Computed values

We ran r²SCAN+rVV10 on Ta₃SI₇ (P6₃mc) and found that its cell volume per atom is 31 Å³ per atom.